Calculated properties

At the DFT (r2SCAN) level, the Sn(Ga)-F(i) associate in wurtzite GaN [P6_3mc] (in its lowest form at each charge) (remark: not checked against measurements) shows a lowest principal value of the elastic dipole (positive if it expands the crystal) (charge +1, Fermi level at the valence band top) of 18.5 eV, a middle principal value of the elastic dipole (positive if it expands the crystal) (charge +1, Fermi level at the valence band top) of 20.8 eV and a highest principal value of the elastic dipole (positive if it expands the crystal) (charge +1, Fermi level at the valence band top) of 25.5 eV. According to HSE06 on r2SCAN geometries, an O atom (bonded to 3 Ga; 2.60 Å from the defect) at interstitial H (charge -1; as a hydroxyl; nearest metals Ga at 2.4 Å, Ga at 2.5 Å, Ga at 2.8 Å, Ga at 3.0 Å and Ga at 3.2 Å) in non-crystalline Ga-Zn oxide of metal composition Ga:Zn = 5:1 (remark: such values missed their lab check; a learned potential made the glass; metals trap two of the electrons; includes a lasting rearrangement of the glass) has a quadrupole coupling C_Q of ¹⁷O of 4.97 MHz. At the DFT (r2SCAN) level, interstitial O near the interface of Al2SiO5 on GaN(0001) (4.6 Å into the amorphous Al2SiO5 from interface 2, the N face, (000-1), of GaN against Al2SiO5, bonded to 2 Al + 1 O at charge 0, bonded to 2 Al at charge -2) (remark: one site in one model; a metastable level in HSE06; its depth differs with its charge; the same calculation in HSE06 missed its lab check) shows a transition level above valence band of GaN (0/-1) of 0.69 eV. According to a mean-field microkinetic model on optB88-vdW//rev-vdW-DF2 (worse than guessing on published processes), thermal ALD of CoSi2 on Co/Si-terminated CoSi2(110) from CoH(PF3)4, then SiH3CH3 (doses: 10 Pa for 2 s then 100 Pa for 10 s, with 5 s purges) (remark: this model missed its lab check; growth from the precursor alone may be false; some by-products' volatility is assumed; saturation is unsure, as dense layers rebuild the surface; no growth of CoSi2, with solid C favoured; that may be false, as this functional puts deposition too far uphill) has a net Co growth per cycle (400 °C) of 0.00 atoms/nm² and a net Si growth per cycle (400 °C) of 0.00 atoms/nm². According to r2SCAN+rVV10, a free-standing (011) slab of monoclinic (P21/c) Hf0.5Zr0.5O2 with 8 cation layers (Hf and Zr in alternate planes, with 1 NH3 taken up on each face per 38 Å² cell) (remark: not checked against measurements; sensitive to the arrangement of H) has a change from the bulk in the spacing between cation layers 7 and 8 (counted from the face with the higher vacuum level) of -8.2 %. According to DFT (r2SCAN), a complex of hydrogen with silicon-site boron close to where Si3N4 meets (001)-oriented Si (0.7 Å into the Si from interface 1) (remark: one site in one model; includes a wider rearrangement of the stack; not checked against measurements) has a passivation reaction energy (negative if exothermic) exchanging atoms with H2 molecules (Fermi level at mid-gap of Si) of -0.48 eV. According to r2SCAN with semicore states, an In atom (bonded to 6 O at 2.09 to 2.38 Å) in amorphous In-Zn oxide (In:Zn = 1:2) (defect-free, quenched sample 4) (remark: such values missed their lab check, which had only other elements; a learned potential made the glass) has a quadrupole coupling C_Q of ¹¹⁵In of 235 MHz. At the r2SCAN+rVV10 on rescaled rev-vdW-DF2 geometries level, the Zn_Ti defect 0.8 Å beneath the Si/Ti-terminated (210) surface of TiSi (axes b < c < a) (remark: the same calculation in rev-vdW-DF2 missed its lab check on pure metals) shows a substitution energy (Zn taken from solid Zn, Ti returned to solid Ti) of 2.24 eV and a segregation energy (from the like site 5.1 Å deep, negative if this site is favored) of -1.12 eV. According to r2SCAN+rVV10, the reaction WCl5 → WCl4* + Cl* (dissociative adsorption) on bare monoclinic HfO2(-111) (1.31 nm² cell) (remark: not checked against measurements) has an adsorption energy before reaction (negative if bound) of -3.73 eV, a reaction energy (from the separated reactants to the product) of -3.93 eV and a reaction energy (from the separated reactants to the product, at the best site found) of -4.08 eV. According to RPBE, C diffusion along the Σ19 (116)[1-10] symmetric tilt grain boundary in bcc Mo (remark: the same calculation in r2SCAN missed its lab check) has an energy of the substitutional C above the most stable state of C there of 1.09 eV and an energy of the interstitial C above the most stable state of C there of 0.00 eV. According to r2SCAN ΔSCF on HSE06 geometries, an O atom (bonded to 3 Hf at 2.07 to 2.20 Å and 1 In at 2.45 Å; 2.5 Å from the defect's centre; 0.6 Å into the amorphous HfO2 from the interface) at an O vacancy (charge 0; 2.0 Å into the amorphous HfO2 from the interface) in a stack of a-HfO2/a-InGa3Zn2O8 stack (remark: atoms' shifts narrowly missed their lab check; one small model of the interface; this charge may be bound only by the small cell) has a core-level O 1s binding-energy shift (relative to the same atom without the defect) of 0.05 eV. According to RPBE//rev-vdW-DF2, the step HCOOH* → HCO* + OH* on the (111) surface of rhodium precovered with 1.9 (Cp) per nm² (1.57 nm² cell) (remark: not checked against measurements; an adsorbed state may be short-lived) has a reaction energy (each species adsorbed separately) of 0.29 eV. According to DFT-PBEsol, antipolar orthorhombic (Pbca) Hf0.5Zr0.5O2 with Ca on 6.25% of the cation sites and compensating vacancies on 3.12% of the O sites (clamped to the polar phase's (111) plane at +2% biaxial strain, in its own lowest orientation, one quasi-random Hf15Zr15Ca2O62 cell) (remark: not checked against measurements) has a shortest edge of the pseudocubic cell of 5.061 Å, a middle edge of the pseudocubic cell of 5.134 Å and a longest edge of the pseudocubic cell of 5.289 Å. According to rev-vdW-DF2 with HSE06 band edges, Rh(Pb) in galena (PbS) (with the pure elements as reservoirs) (remark: not checked against measurements) has a formation energy with Fermi level in mid gap of 1.92 eV and a most stable charge with Fermi level in mid gap of 1 e. According to PBEsol on HSE06 geometries, a substitutional Au dopant neighboring a vanadium interstitial in diamond cubic Si [Fd-3m] (charge +2, spin 1, about C2v symmetry, nucleus: Au with 4 Si at 2.42 to 2.48 Å and 1 V at 2.75 Å, part of the defect, 2.75 Å from the atom with the most spin) (remark: transition-metal guests' couplings missed their lab check) has an isotropic ¹⁹⁷Au hyperfine coupling a of -2.60 MHz and an axial ¹⁹⁷Au hyperfine coupling b (A∥ = a + 2b) of -1.20 MHz. At the DFT (r2SCAN) level, V [Im-3m] (in tension along [100], other stresses relaxed) shows a transverse strain (perpendicular to the load and to [010], at 1% tensile strain) of -0.4 %, a transverse strain (perpendicular to the load and to [010], at 2.5% tensile strain) of -0.9 % and a transverse strain (perpendicular to the load and to [010], at 5% tensile strain) of -1.6 %. At the DFT (r2SCAN) level, an O atom (bonded to 2 Ga and 2 Zn; 3.09 Å from the defect) at an O vacancy (charge +2; the missing O was bonded to 2 Ga and 1 Zn; nearest metals Ga at 1.9 Å, Zn at 2.0 Å, Ga at 2.7 Å, Ga at 3.3 Å and Zn at 3.4 Å) in non-crystalline Ga-Zn oxide of metal composition Ga:Zn = 1:1 (remark: not checked against measurements; a learned potential made the glass; without the cell's charged background, about 0.2 eV higher per unit of positive charge; with the core hole its sign may differ) shows an initial-state O 1s binding-energy shift (relative to its element's mean in the defect-free film) of 0.12 eV and an initial-state O 1s binding-energy shift (relative to the same atom without the defect) of 0.13 eV. According to RPBE//rev-vdW-DF2, SiH3SiH2SiH2 adsorbed on the (010) surface of NiSi with mixed Ni/Si termination (lattice parameters b < a < c) (remark: the same calculation in rev-vdW-DF2 missed its lab check; an adsorbate has partly split) has a formation energy (against SiH4(g) and H2(g)) of -0.75 eV. According to hybrid DFT (HSE06), the Ge(Zr)-Ta(Zr) associate in baddeleyite (ZrO2) (charge 0, spin 1/2, about C1 symmetry, nucleus: O with 3 Zr at 2.09 to 2.18 Å, 2.54 Å from the atom with the most spin) (remark: this charge is never the stable one) has a net p spin on the atom (in its PAW sphere) of 0.026 electrons. According to rev-vdW-DF2, atomic Co adsorbed on Al/Co-terminated CoAl(110) precovered with 6.6 Cl per nm² (0.91 nm² cell) (remark: this method missed its lab check on clean surfaces) has a formation energy (against Co(s)) of 0.88 eV. At the HSE06 ΔSCF on r2SCAN+rVV10 geometries level, a C atom (bonded to 3 H and C; 1.8 Å above the adsorbate-free surface's top heavy atom) of intact adsorbed Ti(OiPr)4 on β-Si3N4 (0001) surface without adsorbates (coverage 0.67 per nm²) (remark: not checked against measurements; the surface is metastable, as it has a lower form) shows a core-level C 1s binding-energy shift (relative to C bonded to 3 H and C in gaseous Ti(OiPr)4) of 0.60 eV. At the hybrid DFT (HSE06) level, wurtzite AlN co-doped with Ga (4.17% of cation sites) and Gd (4.17% of cation sites) (stress-free, one quasi-random Al44Ga2Gd2N48 cell) shows a longitudinal sound speed along c at open circuit of 10.14 km/s. At the r2SCAN+rVV10 level, the (001) surface of monoclinic WO3, bare at first, then loaded with 5.5 HCl per nm² (1.08 nm² cell) shows a highest occupied level of the slab's upper half (relative to vacuum) of -7.78 eV and a lowest unoccupied level of the slab's upper half (relative to vacuum) of -6.12 eV. According to LAK on r2SCAN geometries, an O atom (bonded to 2 Ga and 1 Zn at 1.82 to 2.00 Å) in non-crystalline In–Ga–Zn oxide with [In]:[Ga]:[Zn] = 1:3:2 (defect-free, quenched sample 8) (remark: such values missed their lab check; a learned potential made the glass) has a quadrupole coupling C_Q of ¹⁷O of 5.12 MHz. At the ωB97X-D3(BJ) level, gaseous LaCl2(NEt2) (name: dichloro(diethylamido)lanthanum) shows a Hirshfeld charge on the La atom of 0.88 e, a Hirshfeld charge on each Cl atom of -0.36 e and a Hirshfeld charge on the diethylamido ligand of -0.15 e. According to LAK on r2SCAN geometries, GaSb (F-43m) at a substitutional C doping level of 2.7×10²⁰ cm⁻³ (Sb-site dopant fraction x = 1.56%) (periodic array of neutral dopants, at the undoped r2SCAN+rVV10 lattice, no spin-orbit coupling) (remark: the same calculation in HSE06 missed its lab check) has a calculated change in the band gap (undoped host with as many holes in jellium) of -0.003 eV, a rise of the absorption edge (undoped host with as many holes in jellium) of 0.317 eV, an optical effective mass (undoped host with as many holes in jellium) of 0.311 m_e and a unscreened plasma energy (undoped host with as many holes in jellium) of 1.10 eV. At the r2SCAN+rVV10//rev-vdW-DF2 level, SiH3Cl* → SiH3* + Cl* on Co/Si-terminated CoSi(100) with 4.3 preadsorbed PF3 per nm² (1.17 nm² cell) (remark: not checked against measurements; it may split as it lands; the slab's lower magnetic state isn't used) shows a reaction energy (each species adsorbed separately) of -0.35 eV. At the harmonic transition-state theory on rev-vdW-DF2 level, CH2CHCH* → CH2CCH* + H* on Al/Rh-terminated RhAl(110) with 5.9 preadsorbed Al(CH3) per nm² (1.01 nm² cell) (remark: this method missed its lab check on clean surfaces' barriers; an adsorbed state may be short-lived; the barrier may be far too high, as the path may not begin at the reactant's lowest pose; the layer rearranges into a higher form than its reference, and a lower one may exist; only an estimate, as no saddle converged) shows a log10 of the backward rate constant in s⁻¹ (300 °C, per site at unit coverages) of 6.1. At the DFT-PBEsol level, MoCo2B4 [Immm] (remark: not checked against measurements) shows a Fermi surface area summed over both spins of 21.0 Å⁻², a mean Fermi velocity of 4.52 ×10⁵ m/s and a density of states at the Fermi level of 0.260 states/(eV atom). At the r2SCAN ΔSCF on r2SCAN+rVV10 geometries level, a C atom (bonded to 2 H and 2 C; one of 2 alike) of intact adsorbed butanal on clean (0001) surface of cobalt (coverage 1.19 per nm²) (remark: its lab check passed, but had no case like this; the hole is probably overscreened in this small cell; a charge-transfer final state, so the main line may lie higher) shows a core-level C 1s binding energy (from the Fermi level, calibrated to one measured line) of 284.89 eV. At the rev-vdW-DF2 level, an ordered monolayer of the thiol C11H25NS (R-SH → RS* + ½ H2, R = 11-aminoundecyl) on (111) face of bare silver (4.63 molecules per nm², 1 per cell) (remark: without the metal adatoms that real thiolates bind) shows a number of gauche bonds in the tails of 0 per cell, a mean number of bonds to the surface of 2 per molecule and a mean bond length from the molecule's S to the surface's Ag of 2.52 Å. At the DFT (r2SCAN) level, an O atom (bonded to 2 In and 2 Ga; to 1 In and 2 Ga without the defect; 3.32 Å from the defect) at interstitial H (charge -1; as a hydroxyl; nearest metals Zn at 2.3 Å, Zn at 2.4 Å, In at 2.6 Å, Ga at 2.6 Å and Ga at 2.7 Å) in amorphous In-Ga-Zn oxide (In:Ga:Zn = 2:3:1) (remark: such values missed their lab check; a learned potential made the glass; metals trap two of the electrons, and in HSE06 such forms are almost never as stable as charge +1; includes a lasting rearrangement of the glass) shows a quadrupole coupling C_Q of ¹⁷O of -1.08 MHz and a field-gradient asymmetry η of 0.71.